Computed values

Formula  Space group  Functional  Remark  ΔHf [eV/atom]
Cs1 P1 Rb1 Sb1 Zn2  P-3m1  AM05  -  -0.31
Ca1 Ga3 Li1  I-4m2  OFR2  -  -0.45
In1 Mg4 Pd3  P4/mmm  optB88-vdW  doubtful: it includes the strain energy of another functional's geometry  -0.59
Mg2 O8 Ru3  C2/m  MACE-MPA-0 (machine-learned potential)  -  -1.58